DFT results

formula & symmetry & theory & theoretical band gap E$_{g}$ [eV] \\
\hline
tetragonal HfSi$_{3}$ & No. 139 & r²SCAN & 0.0 \\